DFT results

Sr3Ag7In2 (R-3m) / DFT-r2SCAN / ε_1 at 633 nm: -15 / imaginary permittivity ε″ at 633 nm: 11